DFT results

formula, symmetry, system, functional, result
Ga7P3As3Sb, R3m, "+2.4% uniaxial strain along [0001], other dimensions held", DFT-r2SCAN, minimum optical phonon frequency ω_min at the Γ point (imaginary modes negative) 36.14 cm-1
Cd4STe3, Pmm2, -, DFT-r2SCAN, minimum optical phonon frequency ω_min at the Γ point (imaginary modes negative) 33.26 cm-1; directionally averaged lattice thermal conductivity κL at 300 K 4.018 W m⁻¹ K⁻¹; isotropic average of the lattice thermal conductivity tensor at 300 K in the absence of isotopic disorder 4.069 W m⁻¹ K⁻¹